r2SCAN meta-GGA run on MgSeTe2Zn2 in P3m1 finished: formation energy = -0.78 eV/atom
HSE06 hybrid DFT run on C10H8Br2F2Sb2Pt in P-1 (remark: doubtful: it includes the strain energy of another functional's geometry) finished: formation energy = -0.01 eV/atom
HSE06 hybrid DFT run on Ca3Ge6Sr in Pm finished: formation energy = -0.31 eV/atom
DFT (PBEsol) run on Al5CoCu4 in P4/mmm finished: formation energy = -0.28 eV/atom
r2SCAN meta-GGA run on B4CrMgMn2 in Pmmm (remark: doubtful: it includes the strain energy of another functional's geometry) finished: formation energy = -0.23 eV/atom
DFT-LDA run on Ge2Pb3ZnO6 in P4mm (remark: doubtful: it includes the strain energy of another functional's geometry) finished: formation energy = -1.18 eV/atom
MACE-MPA-0 (machine-learned potential) run on W3B4 in Immm finished: formation energy = -0.29 eV/atom
HSE06 hybrid DFT run on Ag3Cs3P2 in R-3m (remark: doubtful: it includes the strain energy of another functional's geometry) finished: formation energy = -0.35 eV/atom
DFT (PBEsol) run on Co5FePd in R3m finished: formation energy = 0.09 eV/atom
DFT-LDA run on MoPt3Si5 in P3m1 (remark: doubtful: it includes the strain energy of another functional's geometry) finished: formation energy = -0.35 eV/atom
r2SCAN meta-GGA run on GaYZn2 in Cmcm finished: formation energy = -0.52 eV/atom
r2SCAN+rVV10 run on Ga4Se3S in P3m1 (remark: doubtful: it includes the strain energy of another functional's geometry) finished: formation energy = -0.70 eV/atom
SCAN+rVV10 run on BiIn2Sb in P-4m2 finished: formation energy = -0.09 eV/atom
r2SCAN+D3(BJ) run on C6H9N3S2 in P21 finished: formation energy = -0.10 eV/atom
r2SCAN meta-GGA run on Nb3S2 in I4/mmm (remark: doubtful: it includes the strain energy of another functional's geometry) finished: formation energy = -0.88 eV/atom
r2SCAN meta-GGA run on C7Si in Cm finished: formation energy = 0.40 eV/atom
N12 run on TiNb5Ir2 in P-4m2 finished: formation energy = -0.48 eV/atom
DFT-LDA run on Mn4Fe2GeSi in P-4m2 (remark: doubtful: it includes the strain energy of another functional's geometry) finished: formation energy = -0.28 eV/atom
RPA@PBEsol run on Co2MgSi in Fm-3m (remark: doubtful: it includes the strain energy of another functional's geometry) finished: formation energy = -0.19 eV/atom
optPBE-vdW run on Hf3B2N in P-3m1 finished: formation energy = -1.00 eV/atom
DFT (PBEsol) run on Cd3O8Pb5 in Cm finished: formation energy = -1.03 eV/atom
r2SCAN+rVV10 run on GeMo2Ru2Si3 in P4mm finished: formation energy = -0.27 eV/atom
DFT (PBEsol) run on Hg2Mg2Se3Te in R3m finished: formation energy = -0.67 eV/atom
r2SCAN meta-GGA run on Y4Pt4GaSn in P4/mnc finished: formation energy = -1.18 eV/atom